First-principles data

DFT-r2SCAN gives silver ruthenium nickel carbide (AgRuNi2C) (No. 123) (in the MgRuNi2C lattice) a bulk modulus of 245 GPa. HSE06+D3 predicts that C3H12GaN (R3m) (at 4 GPa) has a lowest optical phonon at the zone centre (negative if imaginary) of -198.3 cm⁻¹. DFT-PBEsol predicts that InGa2BN4 (No. 160) has a volume of 11.0 Å³/atom. r2SCAN+D3(BJ) predicts that BaAs2Cl8 (No. 12) has a formation energy of -1.30 eV/atom. DFT-PBEsol predicts that Co4Al3Si (P4/mmm) (at 10 GPa) has a net magnetic moment of 0.12 μB/atom. evGW@r2SCAN predicts that Ag3GeF7 (R3m) has a calculated band gap of 4.31 eV. DFT (LDA) predicts that CdPb4Se3Te2 (No. 8) has a mean electron effective mass of 0.15 m_e. HSE06+D3 gives ZrP2O6H2 (No. 164) a calculated smallest direct gap of 6.170 eV. DFT-r2SCAN predicts that SnGe2SSe2 (No. 44) has a volume of 24.2 Å³/atom. DFT (LDA) gives WRh7 intermetallic (No. 225) (remark: doubtful: it includes the strain energy of another functional's geometry) a formation energy of -0.10 eV/atom. DFT-HSE06 predicts that indium telluride (InTe2) (No. 164) (+0.5% equibiaxial strain in (10-10)) has a density of states within about 0.2 eV of the Fermi level of 0.507 states/eV per atom and a mean Fermi velocity of 8.140 10⁵ m/s. PET-OMat-S (machine-learned potential) gives vanadium cobalt germanide (VCoGe) (No. 216) a shear modulus (Hill average) of 74.57 GPa, a Young's modulus (Hill average) of 194.2 GPa, an energy relative to the P4/nmm structure of -313.8 meV/atom, a Poisson's ratio (Hill average) of 0.302, a longitudinal speed of sound in a polycrystal of 6.036 km/s and a transverse speed of sound in a polycrystal of 3.212 km/s. DFT-PBEsol predicts that Hg2Cd3Te5 (R3m) (+1% biaxial strain in the (11-20) plane) has a volume of 34.8 Å³/atom. DFT-r2SCAN predicts that magnesium gold tin sulfide (MgAu2SnS4) (No. 111) has a volume of 23.4 Å³/atom. MS-PBEl predicts that Y2CoNi3Si4 (P-4m2) (remark: doubtful: it includes the strain energy of another functional's geometry) has a formation energy of -0.80 eV/atom. mBEEF gives TaNb3Fe8 intermetallic (No. 160) (FM) a calculated band gap of 0.00 eV. DFT-PBEsol gives Sc4CoPt3 intermetallic (No. 25) a net magnetic moment of 0.02 μB/atom. SevenNet-l3i5 (machine-learned potential) gives ScCl3 (P63/m) (remark: doubtful: it relaxed to a cell whose proportions differ from the given one's by over 8%) a shear modulus (Hill average) of 4.09 GPa, a Young's modulus (Hill average) of 10.29 GPa, an elastic constant C11 of 2.63 GPa, an elastic constant C12 of 1.31 GPa, an elastic constant C13 of 1.21 GPa and an elastic constant C33 of 97.87 GPa. rSCAN predicts that Ba2LaSbO6 (R-3) (-1.5% biaxial strain in the (0001) plane) has a calculated band gap of 5.02 eV. DFT-PBEsol gives FeRuGa intermetallic (No. 1) a net magnetic moment of 0.66 μB/atom. mBJ predicts that wolframite-type indium orthoniobate has a calculated smallest direct gap of 4.322 eV. AK13 predicts that CsNa2PSe4 (I-42m) has a mean electron effective mass of 1.39 m_e. DFT-HSE06 gives W5Mn3 intermetallic (No. 139) (remark: doubtful) a volume of 15.2 Å³/atom. DFT-PBEsol gives zirconium tin sulfide (ZrSnS4) (No. 115) a formation energy of -0.97 eV/atom. HSE06+D3(BJ) predicts that C4H8N10S8 (No. 2) has a calculated band gap of 1.87 eV. DFT-r2SCAN gives potassium zinc cadmium hydride (K6ZnCdH10) (No. 121) (-2% equibiaxial strain in (001)) a lattice constant a of 7.377 Å, a lattice constant c of 11.57 Å, a density of 2.228 g/cm³, a mean distance to the nearest neighbour of 2.165 Å, a shortest distance from H to its first shell of neighbours of 1.650 Å and a longest distance from H to its first shell of neighbours of 2.892 Å. HSE06+BSE predicts that NaAlSiO4 (No. 82) has a binding energy of the lowest direct exciton of 1.266 eV and a refractive index at 589 nm with excitons of 1.572. As measured, NaAlSiO4 (nephelite, P63) has a refractive index of 1.54 (at 589 nm, single value for birefringent crystal). DFT-r2SCAN predicts that molybdenum tungsten sulfide (MoWS6) (No. 99) has a formation energy of -0.15 eV/atom. SG4 gives yttrium scandium telluride (YScTe) (No. 129) a lowest optical phonon at the zone centre (negative if imaginary) of 85.68 cm⁻¹. MACE-MPA-0 (machine-learned potential) gives AuMgBi intermetallic (No. 156) a formation energy of -0.19 eV/atom. MS0 predicts that Mn2Ag5Ga (Pbam) (remark: not the ground state) has a density of states within about 0.4 eV of the Fermi level of 0.409 states/eV per atom, a spin polarisation near the Fermi level of -29.47 % and a largest spin moment on one atom of 4.231 μB. DFT-PBEsol predicts that AgMnPO5 (No. 2) has a net magnetic moment of 0.00 μB/atom.